Calculations on a freestanding (101)-oriented ZrO2 thin film 3 cation layers thick, cut from the ferroelectric orthorhombic Pca2_1 phase (polar axis along c, clean surfaces, labeled by the as-cut polarization) with PBEsol on r2SCAN+rVV10 geometries (remark: not checked against measurements; the film left that phase as it relaxed, and what it became depends on the search) yield a slab energy in excess of the bulk crystal divided by the total area of both surfaces of 1.478 J/m^2, a total energy relative to the bulk m-phase (P21/c) of 1192.9 meV per cation and a vacuum level (VL) offset of the +P face with respect to the −P face of 0.00 eV. With one-shot HSE06 on r2SCAN+rVV10 orbitals and geometries, we obtain for a freestanding (101)-oriented Hf0.5Zr0.5O2 thin film 8 cation layers thick, cut from the ferroelectric orthorhombic Pca2_1 phase (c as the polar axis, Hf layers alternating with Zr layers, each surface carrying 3 adsorbed H2O per 37 Å²) (remark: not checked against measurements; includes the effect of the field from its faces' net charge; it may have no barrier to the lower form; only metastable) a slab energy in excess of the bulk crystal and free H2O at 0 K, divided by the total area of both surfaces of 0.137 J/m^2 and a total energy referenced to the bulk monoclinic (P21/c) crystal and isolated H2O molecules at T = 0 K of 105.5 meV per cation. With one-shot HSE06 on r2SCAN+rVV10 orbitals and geometries, we obtain for a free-standing (111) film of 2 cation layers cut from cubic P-43m HfO2 (bare) (remark: not checked against measurements; the film left that phase as it relaxed, and what it became depends on the search) a slab energy in excess of the bulk crystal divided by the total area of both surfaces of 1.072 J/m^2 and a total energy relative to the bulk m-phase (P21/c) of 927.3 meV per cation.